When GaSbO4 in Pnc2 is calculated with DFT-r2SCAN, the G_VRH is 107.1 GPa, the Hill Young's modulus EH is 275.8 GPa, the Poisson's ratio from the Hill-averaged bulk and shear moduli is 0.287, the polycrystalline P-wave velocity is 7.340 km s⁻¹ and the transverse sound velocity vt of the polycrystalline aggregate is 4.010 km s⁻¹.

When TaMoCo5Cu in P4/mmm is calculated with MACE-MPA-0 (machine-learned potential), the G_VRH is 109.9 GPa, the Hill Young's modulus EH is 284.1 GPa, the elastic constant C11 is 338.4 GPa, the elastic constant C12 is 151.1 GPa, the elastic constant C13 is 183.9 GPa and the elastic constant C33 is 339.0 GPa.

We ran SevenNet-0 (machine-learned potential) on LiLuRhSb in F-43m (on the lattice of LiScRhSb) and found that its G_VRH is 27.28 GPa, its Hill Young's modulus EH is 77.18 GPa, its elastic constant C11 is 160.1 GPa, its elastic constant C12 is 146.1 GPa, its elastic constant C44 is 61.39 GPa and its Poisson's ratio from the Hill-averaged bulk and shear moduli is 0.415.

When LaPdAs in I41md is calculated with DFT-HSE06, the G_VRH is 37.99 GPa, the Hill Young's modulus EH is 101.2 GPa, the elastic constant C11 is 159.6 GPa, the elastic constant C12 is 63.02 GPa, the elastic constant C13 is 68.74 GPa and the elastic constant C33 is 185.1 GPa.

When RuSn2 in Fm-3m is calculated with PET-MAD-S 1.6 (machine-learned potential), the G_VRH is 19.96 GPa, the Hill Young's modulus EH is 56.35 GPa, the elastic constant C11 is 139.6 GPa, the elastic constant C12 is 89.55 GPa, the elastic constant C44 is 17.15 GPa and the Poisson's ratio from the Hill-averaged bulk and shear moduli is 0.412.

We ran PET-OMat-S (machine-learned potential) on CuAg2Sn4 in C2/m and found that its G_VRH is 12.71 GPa, its Hill Young's modulus EH is 35.49 GPa, its Poisson's ratio from the Hill-averaged bulk and shear moduli is 0.396, its polycrystalline P-wave velocity is 3.057 km s⁻¹, its transverse sound velocity vt of the polycrystalline aggregate is 1.271 km s⁻¹ and its Debye temperature from elastic constants is 151.1 K.

We ran MACE-MPA-0 (machine-learned potential) on TiCoGe in P63mc and found that its G_VRH is 62.98 GPa, its Hill Young's modulus EH is 167.1 GPa, its relative energy vs. the P-62m polymorph is -1.25 meV/atom, its Poisson's ratio from the Hill-averaged bulk and shear moduli is 0.327, its polycrystalline P-wave velocity is 5.897 km s⁻¹ and its transverse sound velocity vt of the polycrystalline aggregate is 2.993 km s⁻¹.

When LiCdInTe2Se in P1 (P1 order with 56% unlike pairs) is calculated with DFT-PBEsol, the G_VRH is 12.12 GPa, the Hill Young's modulus EH is 32.22 GPa, the highest phonon frequency at q = 0 for the cell used in the calculation is 396.7 cm^-1, the energy relative to the ordered Cm structure is 12.50 meV/atom, the Poisson's ratio from the Hill-averaged bulk and shear moduli is 0.329 and the polycrystalline P-wave velocity is 3.038 km s⁻¹.

When Gd2CoAl4Pb2 in I4/mmm is calculated with MACE-MPA-0 (machine-learned potential), the G_VRH is 45.63 GPa, the Hill Young's modulus EH is 114.1 GPa, the elastic constant C11 is 137.5 GPa, the elastic constant C12 is 47.54 GPa, the elastic constant C13 is 38.50 GPa and the elastic constant C33 is 161.7 GPa.

When SrMg4Ge3 in P4/mmm is calculated with SevenNet-0 (machine-learned potential), the G_VRH is 18.80 GPa, the Hill Young's modulus EH is 49.77 GPa, the elastic constant C11 is 77.30 GPa, the elastic constant C12 is 26.83 GPa, the elastic constant C13 is 35.32 GPa and the elastic constant C33 is 74.55 GPa.

We ran DFT-PBEsol on NaAg2InCl6 in R3 and found that its G_VRH is 7.85 GPa, its Hill Young's modulus EH is 21.91 GPa, its elastic constant C11 is 50.30 GPa, its elastic constant C12 is 34.71 GPa and its elastic constant C13 is 27.41 GPa.

We ran DFT-r2SCAN on Sr2CdSeO6 in Fm-3m and found that its G_VRH is 63.91 GPa, its Hill Young's modulus EH is 166.4 GPa, its elastic constant C11 is 256.2 GPa, its elastic constant C12 is 82.02 GPa and its elastic constant C44 is 51.85 GPa.

When ZrV2Se4 in Cm is calculated with MACE-MPA-0 (machine-learned potential), the G_VRH is 34.94 GPa, the Hill Young's modulus EH is 87.35 GPa, the Poisson's ratio from the Hill-averaged bulk and shear moduli is 0.250, the polycrystalline P-wave velocity is 4.237 km s⁻¹, the transverse sound velocity vt of the polycrystalline aggregate is 2.446 km s⁻¹ and the Debye temperature from elastic constants is 294.6 K.

We ran MACE-MPA-0 (machine-learned potential) on WGeO4 in P-421m and found that its G_VRH is 92.69 GPa, its Hill Young's modulus EH is 237.5 GPa, its elastic constant C11 is 240.7 GPa, its elastic constant C12 is 157.2 GPa, its elastic constant C13 is 116.7 GPa and its elastic constant C33 is 381.4 GPa.

When CrOF2 in P4/mmm is calculated with MACE-MPA-0 (machine-learned potential) (remark: not the ground state), the G_VRH is 69.73 GPa, the Hill Young's modulus EH is 162.3 GPa, the elastic constant C11 is 239.4 GPa, the elastic constant C12 is 28.41 GPa, the elastic constant C13 is -18.35 GPa and the elastic constant C33 is 262.7 GPa.

When MgBi2O6 in P-31m is calculated with vdW-DF2, the G_VRH is 39.87 GPa, the Hill Young's modulus EH is 104.0 GPa, the elastic constant C11 is 172.6 GPa, the elastic constant C12 is 89.53 GPa, the elastic constant C13 is 54.12 GPa and the elastic constant C33 is 102.3 GPa.